We ran MACE-MPA-0 (machine-learned potential) on B2 PdAl (Pm-3m) (+1% biaxial strain in the (110) plane, other dimensions held) and found that its wavenumber of the lowest-lying optical phonon at the Brillouin zone centre (negative if imaginary) is 188.1 cm-1.

We ran SevenNet-l3i5 (machine-learned potential) on ZrMoSi₄ (No. 3) (+0.8% uniaxial deformation along [001]) and found that its average volume per atom is 15.1 A^3/atom.